HSE06-D3(BJ)//r2SCAN+rVV10 run on fluorinated wurtzite ZnO(10-10), with 11.9 F per nm², reaction Zn(tfac)2* → Zn vacancy + Zn(tfac)2(g) (tfac = trifluoroacetylacetonate) at a top Zn atom (originally bonded to 4 F and 1 O), 1.34 nm² cell (remark: not checked against measurements; the surface is metastable, as it has a lower form) finished: desorption energy (E_des) of the etch product = 2.18 eV
rev-vdW-DF2//r2SCAN+rVV10 run on (0001) LaF3 surface, reaction La(NMe3)* + 3 F* → La vacancy + LaF3(NMe3)(g) at a top La atom (originally bonded to 9 F), surface unit cell of 1.33 nm² (remark: not checked against measurements) finished: desorption energy (E_des) of the etch product = 5.11 eV
rev-vdW-DF2//r2SCAN+rVV10 run on (100) crystal face of the δ form of ZnCl2, reaction Zn(OCH3)2* → Zn vacancy + Zn(OCH3)2(g) at a top Zn atom (originally bonded to 4 Cl), surface unit cell of 1.82 nm² (remark: not checked against measurements) finished: desorption energy (E_des) of the etch product = 3.03 eV
RPBE//r2SCAN+rVV10 run on surface-chlorinated monoclinic HfO2(-111) (Cl coverage: 9.2 atoms/nm²), reaction Hf(N2H4)* + 4 Cl* → Hf vacancy + HfCl4(N2H4)(g) at a top Hf atom (originally bonded to 4 O and 3 Cl), surface unit cell of 1.31 nm² (remark: not checked against measurements; includes the strain of a crowded layer; may include a rearrangement of the surface) finished: desorption energy (E_des) of the etch product = 0.32 eV
RPBE//r2SCAN+rVV10 run on fluorinated β-Ga2O3(010), with 11.6 F per nm², reaction Ga(CH3)* + 2 F* → Ga vacancy + GaF2(CH3)(g) at a top Ga atom (originally bonded to 3 F and 2 O), 1.37 nm² cell (remark: not checked against measurements; the surface is metastable, as it has a lower form) finished: desorption energy (E_des) of the etch product = 2.13 eV
ωB97M-V//r2SCAN+rVV10 run on AlF3/α-AlF3(01-12) with one AlF3 unit added, reaction AlCl* + 2 F* → AlF2Cl(g) at the added Al atom (originally bonded to 5 F), surface unit cell of 1.92 nm² (remark: not checked against measurements) finished: desorption energy (E_des) of the etch product = 3.24 eV
ωB97M-V//r2SCAN+rVV10 run on F-covered bixbyite Y2O3(111) with 3.1 F atoms per nm², reaction Y(hfac)3* → Y vacancy + Y(hfac)3(g) at a top Y atom (originally bonded to 3 O and 3 F), surface unit cell of 1.94 nm² (remark: not checked against measurements; a state may be metastable) finished: desorption energy (E_des) of the etch product = 6.49 eV
HSE06-D3(BJ)//r2SCAN+rVV10 run on adsorbate-free Cu2O(111), reaction Cu(tfac)* + H* (on O) → Cu vacancy holding 1 H + Cu(tfac)(g) (tfac = trifluoroacetylacetonate) at a top Cu atom (originally bonded to 1 O), surface unit cell of 1.24 nm² (remark: not checked against measurements; its electronic state is in doubt) finished: desorption energy (E_des) of the etch product = 3.99 eV
HSE06-D3(BJ)//r2SCAN+rVV10 run on bare α-Al2O3(0001), reaction AlCl3(PMe3)2* + 3 H* (on O) → Al vacancy holding 3 H + AlCl3(PMe3)2(g) at a top Al atom (originally bonded to 3 O), 1.37 nm² cell (remark: not checked against measurements; a state may be metastable) finished: desorption energy (E_des) of the etch product = 2.78 eV
RPBE//r2SCAN+rVV10 run on (01-12) InF3 surface, reaction In(CO)2* + 3 F* → In vacancy + InF3(CO)2(g) at a top In atom (originally bonded to 6 F), surface unit cell of 1.17 nm² (remark: not checked against measurements; a state may be metastable) finished: desorption energy (E_des) of the etch product = 0.82 eV
HSE06-D3(BJ)//r2SCAN+rVV10 run on bare m-HfO2(-111) surface, reaction Hf(tfac)4* + 4 H* (on O) → Hf vacancy holding 4 H + Hf(tfac)4(g) (tfac = trifluoroacetylacetonate) at a top Hf atom (originally bonded to 6 O), surface unit cell of 1.31 nm² (remark: not checked against measurements; a state may be metastable; crowded by its periodic images) finished: desorption energy (E_des) of the etch product = 4.70 eV
HSE06-D3(BJ)//r2SCAN+rVV10 run on amorphous-phase HfF4, reaction Hf(acac)2* + 2 F* → Hf vacancy + HfF2(acac)2(g) at a top Hf atom (originally bonded to 6 F), surface unit cell of 1.39 nm² (remark: not checked against measurements; a state may be metastable; one site of one small amorphous model) finished: desorption energy (E_des) of the etch product = 3.38 eV
ωB97M-V//r2SCAN+rVV10 run on β-ZrF4(100) slab with one ZrF4 unit added, reaction Zr(acac)2* + 2 F* → ZrF2(acac)2(g) at the added Zr atom (originally bonded to 6 F), surface unit cell of 1.54 nm² (remark: not checked against measurements) finished: desorption energy (E_des) of the etch product = 3.00 eV
HSE06-D3(BJ)//r2SCAN+rVV10 run on (10-14) CoCl2 surface, reaction CoI* + Cl* → Co vacancy + CoClI(g) at a top Co atom (originally bonded to 5 Cl), surface unit cell of 1.49 nm² (remark: not checked against measurements) finished: desorption energy (E_des) of the etch product = 3.06 eV
HSE06-D3(BJ)//r2SCAN+rVV10 run on (10-14) MnCl2 surface, reaction Mn(PMe3)* + 2 Cl* → Mn vacancy + MnCl2(PMe3)(g) at a top Mn atom (originally bonded to 5 Cl), surface unit cell of 1.58 nm² (remark: not checked against measurements) finished: desorption energy (E_des) of the etch product = 3.16 eV
rev-vdW-DF2//r2SCAN+rVV10 run on bare Cr2O3(01-12), reaction Cr(hfac)3* + 3 H* (on O) → Cr vacancy holding 3 H + Cr(hfac)3(g) at a top Cr atom (originally bonded to 5 O), 1.32 nm² cell (remark: not checked against measurements; a state may be metastable; crowded by its periodic images) finished: desorption energy (E_des) of the etch product = 3.38 eV
rev-vdW-DF2//r2SCAN+rVV10 run on β-ZrF4(100) with one added ZrF4 unit, reaction ZrCl* + 3 F* → ZrF3Cl(g) at the added Zr atom (originally bonded to 6 F), 1.54 nm² cell (remark: not checked against measurements) finished: desorption energy (E_des) of the etch product = 1.27 eV
HSE06-D3(BJ)//r2SCAN+rVV10 run on adsorbate-free CuO(111), reaction Cu(acac)2* + 2 H* (on O) → Cu vacancy holding 2 H + Cu(acac)2(g) at a top Cu atom (originally bonded to 3 O), surface unit cell of 1.39 nm² (remark: not checked against measurements; a state may be metastable; another spin state is close in energy; crowded by its periodic images; r2SCAN+rVV10 distorts this crystal's cell) finished: desorption energy (E_des) of the etch product = 2.92 eV
HSE06-D3(BJ)//r2SCAN+rVV10 run on (10-14) NiCl2 surface, reaction Ni(SMe2)* + 2 Cl* → Ni vacancy + NiCl2(SMe2)(g) at a top Ni atom (originally bonded to 5 Cl), surface unit cell of 1.44 nm² (remark: not checked against measurements) finished: desorption energy (E_des) of the etch product = 3.25 eV
ωB97M-V//r2SCAN+rVV10 run on 5-coordinated surface site of ScF3 (100), reaction Sc(NH3)* + 3 F* → Sc vacancy + ScF3(NH3)(g) at a top Sc atom (originally bonded to 5 F), surface unit cell of 1.62 nm² (remark: not checked against measurements; the vacancy's form may be peculiar to r2SCAN+rVV10) finished: desorption energy (E_des) of the etch product = 5.81 eV
ωB97M-V//r2SCAN+rVV10 run on adsorbate-free NiO(100), reaction Ni(OCH3)2* + 2 H* (on O) → Ni vacancy holding 2 H + Ni(OCH3)2(g) at a top Ni atom (originally bonded to 5 O), surface unit cell of 1.38 nm² (remark: not checked against measurements; another spin state is close in energy) finished: desorption energy (E_des) of the etch product = 3.08 eV
RPBE//r2SCAN+rVV10 run on F-covered bixbyite In2O3(111) with 3.4 F atoms per nm², reaction In* + 3 F* → In vacancy + InF3(g) at a top In atom (originally bonded to 3 O and 3 F), surface unit cell of 1.78 nm² (remark: not checked against measurements) finished: desorption energy (E_des) of the etch product = 3.88 eV
ωB97M-V//r2SCAN+rVV10 run on CaF2(111), reaction Ca(CH3)2* → Ca vacancy + Ca(CH3)2(g) at a top Ca atom (originally bonded to 7 F), 1.52 nm² cell (remark: not checked against measurements) finished: desorption energy (E_des) of the etch product = 5.76 eV
rev-vdW-DF2//r2SCAN+rVV10 run on (10-14) MgCl2 surface, reaction Mg(PEt3)* + 2 Cl* → Mg vacancy + MgCl2(PEt3)(g) at a top Mg atom (originally bonded to 5 Cl), surface unit cell of 1.56 nm² (remark: not checked against measurements) finished: desorption energy (E_des) of the etch product = 3.08 eV